We ran r²SCAN molecular dynamics on the recoil ejection of ZnF from the surface of initially bare amorphous InGaZnO4, then modified (O replaced by 2 F: 3.4 per nm²) (kick along the outward normal to the group ZnF as a whole with ligands that it shared with its neighbours, which has 2 Zn-O, 2 Zn-F and 1 F-Ga bonds to the surface and whose Zn lies 1.20 Å below the highest atom, 1.16 nm² cell at 0 K, one trajectory after a recoil of 7.585 eV, the departing fragment being the kicked atoms with any ligands that hung on them, less any that have broken away) (remark: may be off, as the trajectory didn't conserve energy well; a learned potential made the glass) and found that its maximum backward pull on the departing fragment is 4.03 eV/Å and its upward displacement of the departing fragment at the peak retarding force is 0.56 Å.
When the recoil ejection of HfCl from the surface of Cl-substituted a-HfO2 that started with 6.7 OH per nm², with 0.8 Cl per nm² replacing OH (kick along the outward normal to the group HfCl as a whole, which has 6 Hf-O bonds to the surface and whose Hf lies 2.19 Å below the highest atom, 1.19 nm² cell at 0 K, one trajectory after a recoil of 14.72 eV, the departing fragment being the kicked atoms with any ligands that hung on them, less any that have broken away) is calculated with r²SCAN molecular dynamics (remark: may be off, as the trajectory didn't conserve energy well; a learned potential made the glass), the maximum backward pull on the departing fragment is 6.92 eV/Å and the upward displacement of the departing fragment at the peak retarding force is 2.54 Å.
We ran r²SCAN molecular dynamics on the recoil ejection of AlCl2 from the surface of pristine Al(100) after an uptake of 6.3 Cl atoms nm⁻² (kick along the outward normal to the group AlCl2 as a whole, which has 2 Al-Cl bonds to the surface and whose Al lies 1.81 Å below the highest atom, 1.27 nm² cell at 0 K, one trajectory after a recoil of 2.807 eV, the departing fragment being the kicked atoms with any ligands that hung on them, less any that have broken away) and found that its maximum backward pull on the departing fragment is 2.42 eV/Å and its upward displacement of the departing fragment at the peak retarding force is 0.88 Å.